Calculated properties

hybrid DFT (HSE06) run on Bi₂AsTe [R3̄m], (101̄0)-oriented surface, 7.8 Å thin film (remark: doubtful) finished: density of electronic states g(E) within roughly 0.2 eV on either side of the Fermi level = 0.390 states/eV per atom
WC run on SrPd₄In₆ [I4̄2m], (100)-oriented surface, 10.5 Å thin film finished: density of electronic states g(E) within roughly 0.2 eV on either side of the Fermi level = 0.580 states/eV per atom
vdW-DF run on Zr₂Ni₂Sn [P4₂/mnm], (100)-oriented surface, 7.0 Å thin film finished: density of electronic states g(E) within roughly 0.2 eV on either side of the Fermi level = 0.914 states/eV per atom
r2SCAN+D3(BJ)-ATM run on Ti₂Al [P6̄2m] finished: density of electronic states g(E) within roughly 0.2 eV on either side of the Fermi level = 0.586 states/eV per atom
vdW-DF-C09 run on Ta₂W₃S₁₀ [Cm], two-dimensional structure, 1L finished: density of electronic states g(E) within roughly 0.2 eV on either side of the Fermi level = 0.321 states/eV per atom
hybrid DFT (HSE06) run on SrCuZnGe₂ [P4/nmm] (remark: doubtful) finished: density of electronic states g(E) within roughly 0.2 eV on either side of the Fermi level = 0.252 states/eV per atom
DFT (r2SCAN) run on LaYAgCu, (110) slab, thickness ~8 Å, Zn replacing the outermost Ag atoms finished: density of electronic states g(E) within roughly 0.2 eV on either side of the Fermi level = 0.923 states/eV per atom
DFT (PBEsol) run on LaNiAs2 [P4/nmm] finished: density of electronic states g(E) within roughly 0.2 eV on either side of the Fermi level = 0.751 states/eV per atom
DFT (PBEsol) run on NbCu₂ [I4/mmm], (100)-oriented surface, 5.4 Å thin film finished: density of electronic states g(E) within roughly 0.2 eV on either side of the Fermi level = 1.367 states/eV per atom
WC run on ZrAuCu, (100) slab, thickness ~8 Å, Ag replacing the outermost Au atoms finished: density of electronic states g(E) within roughly 0.2 eV on either side of the Fermi level = 0.692 states/eV per atom
mBEEF run on RuPdGa₂ [P4/mmm], (110)-oriented surface, 4.3 Å thin film (remark: doubtful) finished: density of electronic states g(E) within roughly 0.2 eV on either side of the Fermi level = 0.771 states/eV per atom
TM run on RhAuCu₂ [P4/mmm], (110)-oriented surface, 5.8 Å thin film finished: density of electronic states g(E) within roughly 0.2 eV on either side of the Fermi level = 1.183 states/eV per atom
v2-sregTM run on PtAgBi₂ [P3̄m1], (112̄0)-oriented surface, 8.9 Å thin film finished: density of electronic states g(E) within roughly 0.2 eV on either side of the Fermi level = 0.477 states/eV per atom
DFT-LDA run on SrPdGa₂ [R3̄m], (112̄0)-oriented surface, 6.5 Å thin film finished: density of electronic states g(E) within roughly 0.2 eV on either side of the Fermi level = 0.829 states/eV per atom
vdW-DF-cx run on BaSc₂As₂ [I4/mmm], (101)-oriented surface, 12.5 Å thin film finished: density of electronic states g(E) within roughly 0.2 eV on either side of the Fermi level = 1.092 states/eV per atom
PBEsol+SOC run on tetragonal dichromium boride, (100)-oriented surface, 5.1 Å thin film (remark: doubtful: the result may owe much to the strain of another method's geometry) finished: density of electronic states g(E) within roughly 0.2 eV on either side of the Fermi level = 0.747 states/eV per atom, largest on-site spin moment = 3.112 Bohr magnetons
r2SCAN+SOC run on CaAuGa [C2/m], (110)-oriented surface, 7.8 Å thin film finished: density of electronic states g(E) within roughly 0.2 eV on either side of the Fermi level = 0.642 states/eV per atom
rVV10 run on Au₂Sb [P6₃/mmc], (0001)-oriented surface, 4.3 Å thin film (remark: doubtful) finished: density of electronic states g(E) within roughly 0.2 eV on either side of the Fermi level = 0.635 states/eV per atom
DFT (r2SCAN) run on Ti₃MoRh₂ [P4/mmm], (110)-oriented surface, 4.4 Å thin film (remark: doubtful) finished: density of electronic states g(E) within roughly 0.2 eV on either side of the Fermi level = 1.095 states/eV per atom
hybrid DFT (HSE06) run on La₄Pd₂Ag₅ [P2/m], (100)-oriented surface, 7.4 Å thin film finished: density of electronic states g(E) within roughly 0.2 eV on either side of the Fermi level = 0.522 states/eV per atom
hybrid DFT (HSE06) run on Hf₂InB₂ [Cmmm], (110)-oriented surface, 12.1 Å thin film finished: density of electronic states g(E) within roughly 0.2 eV on either side of the Fermi level = 0.261 states/eV per atom
DFT (PBEsol) run on La₄AgAl [P4/mmm], (110)-oriented surface, 8.2 Å thin film finished: density of electronic states g(E) within roughly 0.2 eV on either side of the Fermi level = 1.351 states/eV per atom
r2SCAN+rVV10 run on TiRhZn [P3̄m1], (112̄0)-oriented surface, 8.7 Å thin film finished: density of electronic states g(E) within roughly 0.2 eV on either side of the Fermi level = 0.627 states/eV per atom
DFT (r2SCAN) run on Au₂SnBi₂ [P2₁/m] (remark: doubtful) finished: density of electronic states g(E) within roughly 0.2 eV on either side of the Fermi level = 0.342 states/eV per atom
DFT (r2SCAN) run on CaY₂Ag₆ [P6/mmm], (101̄0)-oriented surface, 7.0 Å thin film finished: density of electronic states g(E) within roughly 0.2 eV on either side of the Fermi level = 0.512 states/eV per atom
DFT (PBEsol) run on Ni₃AgSn₂Sb [Cm], (010)-oriented surface, 6.2 Å thin film finished: density of electronic states g(E) within roughly 0.2 eV on either side of the Fermi level = 0.544 states/eV per atom
DFT (PBEsol) run on SrCaPtAu, (110) film, about 8 Å thick, with Pd for the outermost Au (remark: doubtful) finished: density of electronic states g(E) within roughly 0.2 eV on either side of the Fermi level = 0.322 states/eV per atom
hybrid DFT (HSE06) run on Ca2Rh2Sb [C2/c], (010) surface, 11.3 Å film finished: density of electronic states g(E) within roughly 0.2 eV on either side of the Fermi level = 0.272 states/eV per atom
DFT (PBEsol) run on Hf₂S (dihafnium sulfide) [P6₃/mmc], (101̄1)-oriented surface, 11.2 Å thin film finished: density of electronic states g(E) within roughly 0.2 eV on either side of the Fermi level = 0.692 states/eV per atom
DFT (r2SCAN) run on NpPt [Cmcm], (010)-oriented surface, 10.3 Å thin film (remark: doubtful: the cells may be in different spin or electronic states, so their differences needn't come from the stated change) finished: density of electronic states g(E) within roughly 0.2 eV on either side of the Fermi level = 0.931 states/eV per atom, spin polarization near the Fermi level = 39.70 %, largest on-site spin moment = 3.993 Bohr magnetons
vdW-DF-cx run on La₃Pt₄Ge₂ [C2/m], (010)-oriented surface, 6.5 Å thin film finished: density of electronic states g(E) within roughly 0.2 eV on either side of the Fermi level = 0.831 states/eV per atom
SG4 run on Sc₅Pt₄Ga [P4/mmm] finished: density of electronic states g(E) within roughly 0.2 eV on either side of the Fermi level = 0.622 states/eV per atom